Calculated properties

| crystal | system | functional | remark | O 1s binding energy shift without final-state effects, relative to the O average in the defect-free film [eV] | O 1s binding energy shift in the initial-state approximation, relative to the same atom without the defect [eV] |
|---|---|---|---|---|---|
| low-density a-InGaZnO4 (ρ = 5.53 g/cm³) | O atom (bonded to 2 In and 2 Zn; 2.92 Å from the defect) at interstitial H (charge -1; as H on metal; nearest metals Zn at 1.8 Å, In at 1.9 Å, Ga at 2.6 Å, Zn at 2.7 Å and Ga at 3.4 Å) | r2SCAN | not checked against measurements; a learned potential made the glass; usually not the lowest form at this charge; without the cell's charged background, about 0.2 eV higher per unit of positive charge; with the core hole its sign may differ | -0.21 | 0.26 |